LaZnPO in R-3m, No. 166
functional: DFT (r2SCAN)
d_NN(La–O): 2.41 Å
d_NN(Zn–P): 2.42 Å